Simulation summary

TiAu2Cu (space group P4mm)
functional: SevenNet-l3i5 (machine-learned potential)
compression modulus: 131 GPa

Zn₂Ag (space group P-3m1)
functional: PBEsol
compression modulus: 103 GPa

GaBa₂O₃Cl (space group P4/nmm)
functional: PBEsol
compression modulus: 69 GPa

TiSe₃ (space group P2₁/m)
functional: rVV10
compression modulus: 35 GPa

MoW₃ (space group Pm-3n)
functional: PBEsol
compression modulus: 309 GPa

NbIO4F2 (space group P1)
functional: rVV10
compression modulus: 28 GPa

Sc3OsRuAu (space group I4/mmm)
functional: HSE06
compression modulus: 145 GPa

CdHgZnSe3 (space group P3m1)
functional: PET-MAD-S 1.6 (machine-learned potential)
compression modulus: 51 GPa

VMo3Ru4 (space group P-6m2)
functional: MACE-MPA-0 (machine-learned potential)
compression modulus: 253 GPa

Ta5Al (space group Cmmm)
functional: HSE06
compression modulus: 189 GPa

VTa₂CN₂ (space group Pm)
functional: PBEsol
compression modulus: 293 GPa

TlKH₂Br₄ (space group I422)
functional: PET-MAD-S 1.6 (machine-learned potential)
compression modulus: 15 GPa

VMnFeSn (space group F-43m)
functional: HISS
compression modulus: 241 GPa

SrPbTeO6 (space group P312)
functional: PET-OMAD-S (machine-learned potential)
compression modulus: 81 GPa

In2SnTe2S3 (space group P1)
functional: r²SCAN
compression modulus: 15 GPa

Zr₄C₂SbTe (space group P-6m2)
functional: PBEsol
compression modulus: 148 GPa

Ni₂La₂GeAs (space group P-6m2)
functional: SevenNet-l3i5 (machine-learned potential)
compression modulus: 94 GPa

Lu₄Ca₃O₉ (space group R32)
functional: MACE-MPA-0+D3(BJ) (machine-learned potential)
compression modulus: 125 GPa

Cu₆Mg₂B (space group Fm-3m)
functional: PBEsol
compression modulus: 123 GPa

Co4MnNi3B4 (space group Amm2)
functional: SevenNet-0 (machine-learned potential)
compression modulus: 226 GPa

Ti₃ZrN₄O₂ (space group Amm2)
functional: PBEsol
remark: doubtful: it relaxed to a cell whose proportions differ from the given one's by over 8%
compression modulus: 171 GPa

MnIrPtAu (space group Pmmm)
functional: PET-OMat-S (machine-learned potential)
remark: not the ground state
compression modulus: 179 GPa

Mo₂ZrTaP₄ (space group Amm2)
functional: PET-OMat-S (machine-learned potential)
compression modulus: 176 GPa

YAu2Tl (space group Fm-3m)
functional: PBEsol
compression modulus: 94 GPa